DFT results

orthorhombic (Pca2_1) HfO2(001) ferroelectric capacitor with Rh(110) electrodes at zero bias, 8 cation planes thick, fcc Rh strained to fit the film, abrupt single-domain model, polarization counted from cubic fluorite, polarized from bottom to top, with one O moved from the film's outermost layer into the electrode at the bottom interface, one per 79 Å², neutral cell by r2SCAN+rVV10 (remark: this method missed its lab check) => energy to remove that O from the film and insert it into the electrode 3.11 eV
orthorhombic (Pca2_1) ZrO2(001) ferroelectric capacitor with W(110) electrodes at zero bias, 8 cation planes thick, bcc W strained to fit the film, abrupt single-domain model, polarization counted from cubic fluorite, polarized from bottom to top, with one O moved from the film's outermost layer into the electrode at the top interface, one per 80 Å², neutral cell by r2SCAN+rVV10 (remark: this method missed its lab check) => energy to remove that O from the film and insert it into the electrode 3.17 eV